First-principles data

According to r2SCANh, Ca2FP (space group Pmmn) (+3% (001) biaxial strain) has a calculated bandgap energy of 2.19 eV.

According to r2SCAN-L, Ti5Zn (space group P-6m2) (keeping the MgTi5 lattice) has a calculated bandgap energy of 0.00 eV.

At the PBEsol level, TaW2Mo (space group Immm) (at 8 GPa) shows a calculated bandgap energy of 0.00 eV.

According to HSE06, ordered PbS0.8Se0.2 (space group C2/m) has a calculated bandgap energy of 0.84 eV.

At the PBEsol level, As6B2GaIn3 (space group P3m1) shows a calculated bandgap energy of 0.00 eV.

At the RS-DDH level, BrSbZn2 (space group I-42d) shows a calculated bandgap energy of 1.83 eV.

According to N12, RbHgScF6 (space group P312) has a calculated bandgap energy of 3.78 eV.

According to HSE06, Ca2BiSb2 (space group Immm) (-1.2% biaxial strain in the (100) plane) has a calculated bandgap energy of 0.00 eV.

According to HSE06, Ga2Ni3Y (space group Cmmm) has a calculated bandgap energy of 0.00 eV.

At the HSE06 level, LuInOS (space group Cmme) shows a calculated bandgap energy of 0.00 eV.

At the HSE06 level, AgMgSn2Sr (space group I-4m2) ([001] axis strained by +3%, remaining dimensions unchanged) shows a calculated bandgap energy of 0.00 eV.

According to HSE06, SrRuTeO6 (space group P312) (at 20 GPa) has a calculated bandgap energy of 1.79 eV.

At the vdW-DF3-opt1 level, CuIn3La4 (space group Pmm2) shows a calculated bandgap energy of 0.00 eV.

At the LDA level, MoSe6TaTi (space group P3m1) shows a calculated bandgap energy of 0.00 eV.

At the r2SCAN level, RuTi (space group R-3m) shows a calculated bandgap energy of 0.00 eV. When RuTi (B2, Pm-3m) is measured, the band gap is 0 eV (a metal, no gap).

According to r2SCAN+D4+SOC, indium(I) sulfide (In2S) (space group Cmcm) (-3% (001) biaxial strain) has a calculated bandgap energy of 0.00 eV.